First-principles data

Nb₃Si₂ in P4/mbm, no. 127, for T = 300 K by DFT-r2SCAN (remark: metallic, and in good metals electrons carry most of the heat; the lattice part leaves out scattering by electrons, so may be too high) => κ_e (Wiedemann–Franz, 300 K) 16 W m-1 K-1, lattice thermal conductivity (k_L) 20 W m-1 K-1, isotopically pure lattice thermal conductivity 21 W m-1 K-1, κ_ph with boundary scattering for 100 nm grains 11 W m-1 K-1, lattice heat diffusivity 9.0 mm²/s, C_V per unit volume 2.28 MJ/(m³ K), anharmonic linewidth/frequency (heat-capacity-weighted, %) 0.41
Zr3AlC2 MAX phase in P63/mmc, at 300 K by DFT-r2SCAN (remark: metallic, and in good metals electrons carry most of the heat; the lattice part leaves out scattering by electrons, so may be too high) => κ_e (Wiedemann–Franz, 300 K) 23 W m-1 K-1, lattice thermal conductivity (k_L) 8.8 W m-1 K-1, isotopically pure lattice thermal conductivity 9.3 W m-1 K-1, κ_ph with boundary scattering for 100 nm grains 5.2 W m-1 K-1, lattice heat diffusivity 4.2 mm²/s, C_V per unit volume 2.09 MJ/(m³ K), anharmonic linewidth/frequency (heat-capacity-weighted, %) 3.7
orthorhombic ruthenium diboride, for T = 300 K by DFT-r2SCAN (remark: metallic, and in good metals electrons carry most of the heat; the lattice part leaves out scattering by electrons, so may be too high) => κ_e (Wiedemann–Franz, 300 K) 26 W m-1 K-1, phonon thermal conductivity along the a axis 60 W m-1 K-1, LTC along the b-axis 34 W m-1 K-1, lattice thermal conductivity along the c axis 32 W m-1 K-1
Pt₂Sn₃ in P6₃/mmc, no. 194, for T = 300 K by DFT-r2SCAN (remark: metallic, and in good metals electrons carry most of the heat; the lattice part leaves out scattering by electrons, so may be too high) => κ_e (Wiedemann–Franz, 300 K) 49 W m-1 K-1, phonon thermal conductivity along the a axis 1.6 W m-1 K-1, LTC along the b-axis 1.6 W m-1 K-1, lattice thermal conductivity along the c axis 1.1 W m-1 K-1
V2C in Pbcn, at 300 K by DFT-r2SCAN (remark: metallic, and in good metals electrons carry most of the heat; the lattice part leaves out scattering by electrons, so may be too high) => κ_e (Wiedemann–Franz, 300 K) 15 W m-1 K-1, lattice thermal conductivity (k_L) 52 W m-1 K-1, isotopically pure lattice thermal conductivity 52 W m-1 K-1, κ_ph with boundary scattering for 100 nm grains 27 W m-1 K-1, lattice heat diffusivity 19 mm²/s, C_V per unit volume 2.82 MJ/(m³ K), anharmonic linewidth/frequency (heat-capacity-weighted, %) 0.17
α-pentatantalum trisilicide in I4/mcm, no. 140, for T = 300 K by DFT-r2SCAN (remark: metallic, and in good metals electrons carry most of the heat; the lattice part leaves out scattering by electrons, so may be too high) => κ_e (Wiedemann–Franz, 300 K) 9.9 W m-1 K-1, phonon thermal conductivity along the a axis 36 W m-1 K-1, LTC along the b-axis 36 W m-1 K-1, lattice thermal conductivity along the c axis 31 W m-1 K-1 [observed: thermal conductivity 9.96 W/(m K) (293 K)]
L10 iron palladium in P4/mmm, no. 123, for T = 300 K by DFT-r2SCAN (remark: metallic, and in good metals electrons carry most of the heat; the lattice part leaves out scattering by electrons, so may be too high) => electronic thermal conductivity at 300 K from the Wiedemann–Franz law (PBEsol) 320 W m-1 K-1, lattice thermal conductivity (k_L) 8.4 W m-1 K-1, isotopically pure lattice thermal conductivity 8.5 W m-1 K-1, κ_ph with boundary scattering for 100 nm grains 6.6 W m-1 K-1, lattice heat diffusivity 2.9 mm²/s, C_V per unit volume 2.86 MJ/(m³ K), anharmonic linewidth/frequency (heat-capacity-weighted, %) 2.2
TaCr₂ in Fd-3m, no. 227, for T = 300 K by DFT-r2SCAN (remark: metallic, and in good metals electrons carry most of the heat; the lattice part leaves out scattering by electrons, so may be too high) => κ_e (Wiedemann–Franz, 300 K) 19 W m-1 K-1, lattice thermal conductivity (k_L) 36 W m-1 K-1, isotopically pure lattice thermal conductivity 37 W m-1 K-1, κ_ph with boundary scattering for 100 nm grains 16 W m-1 K-1, lattice heat diffusivity 13 mm²/s, C_V per unit volume 2.76 MJ/(m³ K), anharmonic linewidth/frequency (heat-capacity-weighted, %) 0.25
MnP-type PdSn, for T = 300 K by DFT-r2SCAN (remark: metallic, and in good metals electrons carry most of the heat; the lattice part leaves out scattering by electrons, so may be too high) => κ_e (Wiedemann–Franz, 300 K) 61 W m-1 K-1, lattice thermal conductivity (k_L) 3.1 W m-1 K-1, isotopically pure lattice thermal conductivity 3.1 W m-1 K-1, κ_ph with boundary scattering for 100 nm grains 2.4 W m-1 K-1, lattice heat diffusivity 1.5 mm²/s, C_V per unit volume 2.06 MJ/(m³ K), anharmonic linewidth/frequency (heat-capacity-weighted, %) 2.0
epsilon-nickel nitride, for T = 300 K by DFT-r2SCAN (remark: metallic, and in good metals electrons carry most of the heat; the lattice part leaves out scattering by electrons, so may be too high) => κ_e (Wiedemann–Franz, 300 K) 26 W m-1 K-1, lattice thermal conductivity (k_L) 6.4 W m-1 K-1, isotopically pure lattice thermal conductivity 6.6 W m-1 K-1, κ_ph with boundary scattering for 100 nm grains 5.1 W m-1 K-1, lattice heat diffusivity 1.8 mm²/s, C_V per unit volume 3.61 MJ/(m³ K), anharmonic linewidth/frequency (heat-capacity-weighted, %) 0.95
V₃B₄ in Immm, no. 71, for T = 300 K by DFT-r2SCAN (remark: metallic, and in good metals electrons carry most of the heat; the lattice part leaves out scattering by electrons, so may be too high) => κ_e (Wiedemann–Franz, 300 K) 72 W m-1 K-1, lattice thermal conductivity (k_L) 110 W m-1 K-1, isotopically pure lattice thermal conductivity 110 W m-1 K-1, κ_ph with boundary scattering for 100 nm grains 33 W m-1 K-1, lattice heat diffusivity 35 mm²/s, C_V per unit volume 3.09 MJ/(m³ K), anharmonic linewidth/frequency (heat-capacity-weighted, %) 0.42
alpha-diniobium carbide in Pnma, no. 62, for T = 300 K by DFT-r2SCAN (remark: metallic, and in good metals electrons carry most of the heat; the lattice part leaves out scattering by electrons, so may be too high) => κ_e (Wiedemann–Franz, 300 K) 20 W m-1 K-1, lattice thermal conductivity (k_L) 100 W m-1 K-1, isotopically pure lattice thermal conductivity 100 W m-1 K-1, κ_ph with boundary scattering for 100 nm grains 37 W m-1 K-1, lattice heat diffusivity 45 mm²/s, C_V per unit volume 2.32 MJ/(m³ K), anharmonic linewidth/frequency (heat-capacity-weighted, %) 0.086 [observed: Nb2C (hcp, P63/mmc): thermal conductivity 17 W/(m K) (296 K)]
Cu3Au-type PtCu₃, for T = 300 K by DFT-r2SCAN (remark: metallic, and in good metals electrons carry most of the heat; the lattice part leaves out scattering by electrons, so may be too high) => κ_e (Wiedemann–Franz, 300 K) 230 W m-1 K-1, lattice thermal conductivity (k_L) 5.7 W m-1 K-1, isotopically pure lattice thermal conductivity 5.8 W m-1 K-1, κ_ph with boundary scattering for 100 nm grains 4.3 W m-1 K-1, lattice heat diffusivity 1.8 mm²/s, C_V per unit volume 3.15 MJ/(m³ K), anharmonic linewidth/frequency (heat-capacity-weighted, %) 2.1
Ir₃Si in I4/mcm, no. 140, for T = 300 K by DFT-r2SCAN (remark: metallic, and in good metals electrons carry most of the heat; the lattice part leaves out scattering by electrons, so may be too high) => κ_e (Wiedemann–Franz, 300 K) 9.3 W m-1 K-1, phonon thermal conductivity along the a axis 5.0 W m-1 K-1, LTC along the b-axis 5.0 W m-1 K-1, lattice thermal conductivity along the c axis 4.9 W m-1 K-1
Ti₄GeSi₃ in P2₁/m, no. 11, for T = 300 K by DFT-r2SCAN (remark: metallic, and in good metals electrons carry most of the heat; the lattice part leaves out scattering by electrons, so may be too high) => κ_e (Wiedemann–Franz, 300 K) 29 W m-1 K-1, phonon thermal conductivity along the a axis 19 W m-1 K-1, LTC along the b-axis 19 W m-1 K-1, lattice thermal conductivity along the c axis 14 W m-1 K-1
Ta5Ge3 in I4/mcm, at 300 K by DFT-r2SCAN (remark: metallic, and in good metals electrons carry most of the heat; the lattice part leaves out scattering by electrons, so may be too high) => κ_e (Wiedemann–Franz, 300 K) 22 W m-1 K-1, phonon thermal conductivity along the a axis 7.4 W m-1 K-1, LTC along the b-axis 7.4 W m-1 K-1, lattice thermal conductivity along the c axis 6.6 W m-1 K-1
CaRh₃B₂ in P6/mmm, no. 191, for T = 300 K by DFT-r2SCAN (remark: metallic, and in good metals electrons carry most of the heat; the lattice part leaves out scattering by electrons, so may be too high) => κ_e (Wiedemann–Franz, 300 K) 78 W m-1 K-1, phonon thermal conductivity along the a axis 11 W m-1 K-1, LTC along the b-axis 11 W m-1 K-1, lattice thermal conductivity along the c axis 30 W m-1 K-1
Pt₆Si₅ in P2₁/m, no. 11, for T = 300 K by DFT-r2SCAN (remark: metallic, and in good metals electrons carry most of the heat; the lattice part leaves out scattering by electrons, so may be too high) => electronic thermal conductivity at 300 K from the Wiedemann–Franz law (PBEsol) 17 W m-1 K-1, lattice thermal conductivity (k_L) 2.0 W m-1 K-1, isotopically pure lattice thermal conductivity 2.1 W m-1 K-1, κ_ph with boundary scattering for 100 nm grains 1.5 W m-1 K-1, lattice heat diffusivity 0.84 mm²/s, C_V per unit volume 2.45 MJ/(m³ K), anharmonic linewidth/frequency (heat-capacity-weighted, %) 3.3
tungsten digermanide (WGe₂) in Pnma, no. 62, for T = 300 K by DFT-r2SCAN (remark: metallic, and in good metals electrons carry most of the heat; the lattice part leaves out scattering by electrons, so may be too high) => κ_e (Wiedemann–Franz, 300 K) 20 W m-1 K-1, phonon thermal conductivity along the a axis 14 W m-1 K-1, LTC along the b-axis 20 W m-1 K-1, lattice thermal conductivity along the c axis 17 W m-1 K-1
orthorhombic nickel germanide in Pnma, no. 62, for T = 300 K by DFT-r2SCAN (remark: metallic, and in good metals electrons carry most of the heat; the lattice part leaves out scattering by electrons, so may be too high) => κ_e (Wiedemann–Franz, 300 K) 67 W m-1 K-1, phonon thermal conductivity along the a axis 8.4 W m-1 K-1, LTC along the b-axis 6.3 W m-1 K-1, lattice thermal conductivity along the c axis 6.5 W m-1 K-1
orthorhombic Ag₃Sn, for T = 300 K by DFT-r2SCAN (remark: metallic, and in good metals electrons carry most of the heat; the lattice part leaves out scattering by electrons, so may be too high) => κ_e (Wiedemann–Franz, 300 K) 76 W m-1 K-1, phonon thermal conductivity along the a axis 1.4 W m-1 K-1, LTC along the b-axis 1.0 W m-1 K-1, lattice thermal conductivity along the c axis 0.92 W m-1 K-1
RhIn₃ in P4₂/mnm, no. 136, for T = 300 K by DFT-r2SCAN (remark: metallic, and in good metals electrons carry most of the heat; the lattice part leaves out scattering by electrons, so may be too high) => κ_e (Wiedemann–Franz, 300 K) 10 W m-1 K-1, single-grain lattice thermal conductivity κ_l (a axis, 100 nm grain) 1.0 W m-1 K-1, b-axis lattice thermal conductivity of a single 100 nm grain 1.0 W m-1 K-1, lattice thermal conductivity along the c axis within a single 100 nm grain 0.72 W m-1 K-1
Cu₃Al in Pmmn, no. 59, for T = 300 K by DFT-r2SCAN (remark: metallic, and in good metals electrons carry most of the heat; the lattice part leaves out scattering by electrons, so may be too high) => κ_e (Wiedemann–Franz, 300 K) 170 W m-1 K-1, lattice thermal conductivity (k_L) 7.0 W m-1 K-1, isotopically pure lattice thermal conductivity 7.1 W m-1 K-1, κ_ph with boundary scattering for 100 nm grains 5.3 W m-1 K-1, lattice heat diffusivity 2.2 mm²/s, C_V per unit volume 3.18 MJ/(m³ K), anharmonic linewidth/frequency (heat-capacity-weighted, %) 1.7
silver (Ag), for T = 300 K by DFT-r2SCAN (remark: metallic, and in good metals electrons carry most of the heat; the lattice part leaves out scattering by electrons, so may be too high) => κ_e (Wiedemann–Franz, 300 K) 410 W m-1 K-1, lattice thermal conductivity (k_L) 4.3 W m-1 K-1, isotopically pure lattice thermal conductivity 4.3 W m-1 K-1, κ_ph with boundary scattering for 100 nm grains 3.7 W m-1 K-1, lattice heat diffusivity 1.8 mm²/s, C_V per unit volume 2.34 MJ/(m³ K), anharmonic linewidth/frequency (heat-capacity-weighted, %) 3.4 [observed: thermal conductivity 429 W/(m K) (fcc, 298 K)]